{"compound": "magnesium cyanamide (MgCN₂)", "space_group": "R3̄m", "system": "(112̄0) in-plane biaxial strain of +2%, no out-of-plane cell relaxation", "method": "PBEsol", "computed band gap [eV]": 3.5}
{"compound": "Ca3Y", "space_group": "Pm-3m", "method": "WC", "computed band gap [eV]": 0.0}
{"compound": "lead(IV) sulfide (PbS₂)", "space_group": "I4/mcm", "method": "HSE06", "computed band gap [eV]": 0.5}
{"compound": "Rb2TlInTe2", "space_group": "Pm", "method": "GAM", "computed band gap [eV]": 1.2}
{"compound": "CdN₂Si", "space_group": "I4̄2d", "method": "WC", "computed band gap [eV]": 1.8}
{"compound": "As₂NaO₇Y", "space_group": "C2", "system": "uniaxially strained by +2% along [100], zero transverse strain", "method": "HSE06", "computed band gap [eV]": 5.7}
{"compound": "Ge₅SiSn₂", "space_group": "Cm", "system": "+1% equibiaxial strain in (001)", "method": "r2SCAN", "remark": "doubtful: the gap is so narrow that the bands may be crossed or inverted", "computed band gap [eV]": 0.0}
{"compound": "Ni₂PSiY", "space_group": "I4mm", "method": "TM", "computed band gap [eV]": 0.0}